First-principles data

crystal & symmetry & theory & remark & E$_{mix}$ (ref. Pb$_{3}$Sn$_{2}$Se$_{2}$Te$_{3}$ and Pb$_{3}$Sn$_{2}$S$_{2}$Te$_{3}$, both Imm2) [meV atom⁻¹] \\
\hline
Sn$_{4}$Pb$_{6}$Se$_{3}$STe$_{6}$ & C2, #5 & DFT (LDA) & - & 0.382 \\
Pb3Sn2SeSTe3 & C2, monoclinic & DFT-PBEsol & doubtful: the cell and its end members may not have kept one structure & 0.473 \\